Simulation summary

## hexagonal NbBeB (space group P6₃/mmc, No. 194)
r2SCAN results
density ρ: 6.20 g/cm3
E_hull (compound itself excluded from the hull): 12 meV atom⁻¹
atomisation energy per atom: 6.17 eV per atom
DOS at the Fermi level: 0.12 per eV per atom

## orthorhombic Hf₃C₂N (space group Immm, No. 71), spin-orbit: if heavy
the Boltzmann equation for a metal (on r2SCAN's electron-phonon coupling, with PBEsol's spin-orbit correction) results
ρph(300 K): 11.54 μΩ·cm
phonon-limited resistivity at 300 K along the most conductive direction (r2SCAN, with any spin-orbit correction): 10.67 μΩ·cm
ρ_max/ρ_min over directions (r2SCAN, SOC-corrected where applicable): 1.16
r2SCAN electron mean free path at 300 K, including any spin-orbit correction: 12.5 nm
electron transport relaxation time τtr at 300 K (Drude model, r2SCAN, incl. any SOC correction): 12.6 fs
r2SCAN resistivity of a square wire of width 8 nm at 300 K, including any spin-orbit correction: 18.7 μΩ·cm

## orthorhombic gallium monoxide (space group Pnnm, No. 58)
r2SCAN results
density ρ: 4.80 g/cm3
E_hull (compound itself excluded from the hull): 36 meV atom⁻¹

## hexagonal LiSm₃SnS₇ (space group P6₃, No. 173)
HSE06 results
remark: 4f levels left out
calculated band gap: 3.04 eV

## rhombohedral BeAl₃As₃Te (space group R3m, No. 160)
r2SCAN results
modulus of elasticity in shear: 44 GPa
Young's modulus: 109 GPa

## hexagonal HfTi₂TaN₄ (space group P6̄m2, No. 187)
r2SCAN results
density ρ: 10.24 g/cm3
E_hull (compound itself excluded from the hull): 84 meV atom⁻¹
atomisation energy per atom: 7.06 eV per atom
DOS at the Fermi level: 0.33 per eV per atom

## phenakite-type Be₂GeO₄, temperature: 300
Boltzmann equation in r2SCAN results
direction-averaged lattice contribution to the thermal conductivity at 300 K from Boltzmann transport theory at the r2SCAN level: 32.57 W m-1 K-1
lowest directional κL at 300 K (r2SCAN, phonon BTE): 27.54 W m-1 K-1
κL anisotropy (max/min) at 300 K from the r²SCAN phonon BTE: 1.55
mean relative phonon linewidth at 300 K (BTE, r2SCAN): 0.41 %
relative coherence contribution to the lattice thermal conductivity at 300 K (BTE, r2SCAN): 1.60 %

## Ca5Ge4Te9 (space group P-3m1)
r2SCANh results
calculated band gap: 2.24 eV

## (3 3 1) C15 ZrV₂ surface
PBEsol results
work function Φ: 3.63 eV

## cubic Si₃As₄O₁₂ (space group I4̄3d, No. 220)
r2SCAN+rVV10 results
total magnetic moment per atom: 0.00 μB per atom

## Ni2Ge (space group Pnma), (101) surface, no spin
r2SCAN results
work function Φ: 4.84 eV

## tetragonal CdIn₂SnP₄ (space group I4̄2m, No. 121)
DD-r2SCANH with spin-orbit coupling results
calculated band gap: 1.33 eV